Simulation summary

According to DFT (r2SCAN), LiNbO3 (R3c) (LiNbO3-type structure, in tension along [0001], other stresses relaxed) (remark: past the first instability in r2SCAN) has a distance between the Li-O neighbours that the load stretches most (at 12.5% tensile strain) of 2.326 Å, a distance between the Li-O neighbours that the load stretches most (at 15% tensile strain) of 2.391 Å, a distance between the Li-O neighbours that the load stretches most (at 17.5% tensile strain) of 2.468 Å, a distance between the Li-O neighbours that the load stretches most (at 20% tensile strain) of 2.570 Å, a distance between the Li-O neighbours that the load stretches most (at 22.5% tensile strain) of 2.688 Å and a distance between the Li-O neighbours that the load stretches most (at 25% tensile strain) of 2.787 Å.